| Formula | Space group | Theory | Total magnetic moment per atom [μ_B/atom] |
|---|---|---|---|
| (C4H8O2)(C2I2) | C2/m, No. 12 | r2SCAN+D4 | 0.00 |
| CsCdSbS3 | Ama2 | r2SCAN | 0.00 |